Computed values

zincblende GaP [F-43m], O_P-Cd_Ga pair, S = 1/2 center, net charge -1, symmetry ~C3v by DD-PBE0 on HSE06 geometries (remark: this charge is never the stable one; probably depends on the cell's size) → net spin on all the Cd atoms 0.05 electrons, net spin on all the Ga atoms 0.50 electrons, net spin on all the O atoms 0.09 electrons, net spin on all the P atoms 0.36 electrons